Calculated properties

DFT-PBEsol run on Ruddlesden-Popper Ba2PbO4 in I4/mmm, Cl substituting for O (next to 2 Pb), 5% Cl finished: calculated highest occupied to lowest unoccupied eigenvalue gap = 0.000 eV
PET-OMat-S (machine-learned potential) run on rhombohedral KNbO₃ in R3m, #160, potassium-site magnesium, 1 of 7 replaced finished: energy of substitution = 0.45 eV
HSE06+D3(BJ) run on wurtzite AlN, (10-10) slab, film thickness 5.4 Å finished: electron affinity = 2.79 eV [observed: AlN (P63mc): electron affinity = 1.9 eV]
PW91 run on monoclinic Hf₃TaTi₄Si₈ in Pm, #6 finished: mean density of states in a window of roughly ±0.4 eV centred on EF = 0.387 states/eV per atom
PBE0@PBE run on monoclinic AlGaCl₆ in C2, #5, two-dimensional crystal, thickness of 2 layers finished: ionisation energy = 9.25 eV
DFT-PBEsol run on orthorhombic CsNC in Amm2, #38, (010) slab, film thickness 11.5 Å finished: surface energy γ = 0.13 J/m2
PET-OMAD-S (machine-learned potential) run on monoclinic TiTaSi₄ in C2, #5, tantalum-site tungsten, 1 of 5 replaced finished: energy of substitution = 1.10 eV
DFT-PBE run on delafossite PdCoO2 in R-3m finished: mean density of states in a window of roughly ±0.4 eV centred on EF = 0.344 states/eV per atom